Fd3̄m carbon (111) deposited on Fm3̄m nickel (111) by r2SCAN+rVV10 (remark: this method missed its lab check) -> film material's bulk static relative permittivity normal to the interface 5.79, optical permittivity ε_opt of the film material (bulk crystal, along the film normal) 5.79
Pnma SrHfO3(001) on Pm-3m FeCo(110) by r2SCAN+rVV10 (remark: this method missed its lab check) -> film material's bulk static relative permittivity normal to the interface 25.9, optical permittivity ε_opt of the film material (bulk crystal, along the film normal) 4.13
P4₁2₁2 tellurium dioxide (100) deposited on Fm3̄m nickel (100) by r2SCAN+rVV10 (remark: this method missed its lab check) -> film material's bulk static relative permittivity normal to the interface 21.1, optical permittivity ε_opt of the film material (bulk crystal, along the film normal) 5.02
P63/mmc BN(0001) on P-6m2 WC(11-20) by r2SCAN+rVV10 (remark: this method missed its lab check) -> film material's bulk static relative permittivity normal to the interface 3.34, optical permittivity ε_opt of the film material (bulk crystal, along the film normal) 2.77
Pca21 HfO2(210) on P-6m2 WC(11-20) by r2SCAN+rVV10 (remark: this method missed its lab check) -> film material's bulk static relative permittivity normal to the interface 19.4, optical permittivity ε_opt of the film material (bulk crystal, along the film normal) 4.71
I4₁/amd hafnium silicate (101) deposited on phosphorene by r2SCAN+rVV10 (remark: this method missed its lab check) -> film material's bulk static relative permittivity normal to the interface 11.4, optical permittivity ε_opt of the film material (bulk crystal, along the film normal) 3.77
Pm3̄m lanthanum aluminate (110) (distorted by relaxation) deposited on Fm3̄m rhodium (110) by r2SCAN+rVV10 (remark: this method missed its lab check) -> film material's bulk static relative permittivity normal to the interface 29.5, optical permittivity ε_opt of the film material (bulk crystal, along the film normal) 4.48
Fm3̄m hafnium oxide (110) (distorted by relaxation) deposited on P4₂/mnm ruthenium dioxide (100) by r2SCAN+rVV10 (remark: this method missed its lab check) -> film material's bulk static relative permittivity normal to the interface 31.9, optical permittivity ε_opt of the film material (bulk crystal, along the film normal) 4.93
Fd3̄m carbon (110) deposited on Pm3̄m nickel monoaluminide (110) by r2SCAN+rVV10 (remark: this method missed its lab check) -> film material's bulk static relative permittivity normal to the interface 5.79, optical permittivity ε_opt of the film material (bulk crystal, along the film normal) 5.79
Fm3̄m calcium fluoride (111) deposited on P6̄m2 tungsten mononitride (0001) by r2SCAN+rVV10 (remark: this method missed its lab check) -> film material's bulk static relative permittivity normal to the interface 7.05, optical permittivity ε_opt of the film material (bulk crystal, along the film normal) 2.20
P-3m1 La2O3(0001) on Fm-3m Rh(111) by r2SCAN+rVV10 (remark: this method missed its lab check) -> film material's bulk static relative permittivity normal to the interface 24.9, optical permittivity ε_opt of the film material (bulk crystal, along the film normal) 4.42
C2/c yttrium orthosilicate (111̄) deposited on Fm3̄m palladium (111) by r2SCAN+rVV10 (remark: this method missed its lab check) -> film material's bulk static relative permittivity normal to the interface 11.3, optical permittivity ε_opt of the film material (bulk crystal, along the film normal) 3.33
P4/nmm lanthanum oxychloride (001) deposited on Im3̄m tantalum (110) by r2SCAN+rVV10 (remark: this method missed its lab check) -> film material's bulk static relative permittivity normal to the interface 10.5, optical permittivity ε_opt of the film material (bulk crystal, along the film normal) 3.95
Fm3̄m magnesium oxide (100) deposited on Pm3̄m ruthenium aluminide (100) by r2SCAN+rVV10 (remark: this method missed its lab check) -> film material's bulk static relative permittivity normal to the interface 9.38, optical permittivity ε_opt of the film material (bulk crystal, along the film normal) 3.01
Fd3̄m lanthanum hafnate (110) deposited on Im3̄m tungsten (110) by r2SCAN+rVV10 (remark: this method missed its lab check) -> film material's bulk static relative permittivity normal to the interface 24.9, optical permittivity ε_opt of the film material (bulk crystal, along the film normal) 4.33
P4/nmm lanthanum oxyfluoride (001) deposited on I4₁/amd dimolybdenum nitride (001) by r2SCAN+rVV10 (remark: this method missed its lab check) -> film material's bulk static relative permittivity normal to the interface 10.7, optical permittivity ε_opt of the film material (bulk crystal, along the film normal) 3.15
P21 HfZrO4(001) on Fm-3m NbN(100) by r2SCAN+rVV10 (remark: this method missed its lab check) -> film material's bulk static relative permittivity normal to the interface 19.9, optical permittivity ε_opt of the film material (bulk crystal, along the film normal) 4.82
Pnma yttrium orthoaluminate (001) deposited on Fm3̄m nickel disilicide (110) by r2SCAN+rVV10 (remark: this method missed its lab check) -> film material's bulk static relative permittivity normal to the interface 17.1, optical permittivity ε_opt of the film material (bulk crystal, along the film normal) 3.94
Pbam lead zirconate (001) (distorted by relaxation) deposited on Fm3̄m rhodium (100) by r2SCAN+rVV10 (remark: this method missed its lab check) -> film material's bulk static relative permittivity normal to the interface 89.1, optical permittivity ε_opt of the film material (bulk crystal, along the film normal) 5.72
P3̄m1 calcium hydroxide (0001) deposited on Fm3̄m cobalt disilicide (111) by r2SCAN+rVV10 (remark: this method missed its lab check) -> film material's bulk static relative permittivity normal to the interface 4.34, optical permittivity ε_opt of the film material (bulk crystal, along the film normal) 2.49
R-3c LaAlO3(10-14), distorted by relaxation, on P42/mnm IrO2(100) by r2SCAN+rVV10 (remark: this method missed its lab check) -> film material's bulk static relative permittivity normal to the interface 26.4, optical permittivity ε_opt of the film material (bulk crystal, along the film normal) 4.42
P21/c ZrO2(110) on Fm-3m TiN(100) by r2SCAN+rVV10 (remark: this method missed its lab check) -> film material's bulk static relative permittivity normal to the interface 21.6, optical permittivity ε_opt of the film material (bulk crystal, along the film normal) 5.01
P4₁2₁2 tellurium dioxide (101) deposited on Im3̄m tantalum (100) by r2SCAN+rVV10 (remark: this method missed its lab check) -> film material's bulk static relative permittivity normal to the interface 21.9, optical permittivity ε_opt of the film material (bulk crystal, along the film normal) 5.22
Pnma lanthanum scandate (100) deposited on Im3̄m tungsten (110) by r2SCAN+rVV10 (remark: this method missed its lab check) -> film material's bulk static relative permittivity normal to the interface 28.2, optical permittivity ε_opt of the film material (bulk crystal, along the film normal) 4.65
C2/c Nb2O5(100) on Fm-3m Ir(111) by r2SCAN+rVV10 (remark: this method missed its lab check) -> film material's bulk static relative permittivity normal to the interface 39.3, optical permittivity ε_opt of the film material (bulk crystal, along the film normal) 5.78
R-3c LaAlO3(01-12) on Fm-3m Cu(100) by r2SCAN+rVV10 (remark: this method missed its lab check) -> film material's bulk static relative permittivity normal to the interface 25.7, optical permittivity ε_opt of the film material (bulk crystal, along the film normal) 4.44
P4/nmm lanthanum oxychloride (001) deposited on Fm3̄m vanadium nitride (100) by r2SCAN+rVV10 (remark: this method missed its lab check) -> film material's bulk static relative permittivity normal to the interface 10.5, optical permittivity ε_opt of the film material (bulk crystal, along the film normal) 3.95
P4₂/nmc zirconia (100) (distorted by relaxation) deposited on Pm3̄m ruthenium aluminide (110) by r2SCAN+rVV10 (remark: this method missed its lab check) -> film material's bulk static relative permittivity normal to the interface 65.0, optical permittivity ε_opt of the film material (bulk crystal, along the film normal) 5.29
Pmc21 AlGaN2(010) on Fm-3m TiC(100) by r2SCAN+rVV10 (remark: this method missed its lab check) -> film material's bulk static relative permittivity normal to the interface 8.62, optical permittivity ε_opt of the film material (bulk crystal, along the film normal) 4.74
P42/mnm TiO2(101) on Fm-3m Pt(111), which rearranged by r2SCAN+rVV10 (remark: this method missed its lab check) -> film material's bulk static relative permittivity normal to the interface 476, optical permittivity ε_opt of the film material (bulk crystal, along the film normal) 7.46
P4/nmm lanthanum oxychloride (001) deposited on 1L tungsten diselenide by r2SCAN+rVV10 (remark: this method missed its lab check) -> film material's bulk static relative permittivity normal to the interface 10.5, optical permittivity ε_opt of the film material (bulk crystal, along the film normal) 3.95
Pnma YAlO3(001) on Fm-3m Ir(110) by r2SCAN+rVV10 (remark: this method missed its lab check) -> film material's bulk static relative permittivity normal to the interface 17.1, optical permittivity ε_opt of the film material (bulk crystal, along the film normal) 3.94